Simulation summary

RPBE ΔSCF on r2SCAN+rVV10 geometries run on bare Ir(111), surface Ir atom (bonded to 9 Ir, and to Ta of the adsorbate; 0.1 Å above the adsorbate-free surface's top heavy atom) beside intact adsorbed Ta(NMe2)5, coverage 0.98 per nm² (remark: its lab check passed, but had no case like this; partly dissociated, with a bond stretched by over 18%) finished: Ir 4f7/2 binding energy (referenced to the Fermi level, calibrated to one measured line) = 60.33 eV, Ir 4f7/2 binding energy shift relative to the substrate peak = -0.48 eV